DFT results

r²SCAN+rVV10 run on AuLiPo (space group #194) finished: volume per atom = 25 Å³/atom